Simulation summary

## TaNb2CN2 in P-6m2
MACE-MPA-0 (machine-learned potential) results
softest optical mode frequency at q = 0 (negative if unstable): 96.27 cm^-1

## SiO2 in #140
PBE+D3(BJ) results
softest optical mode frequency at q = 0 (negative if unstable): 189.3 cm^-1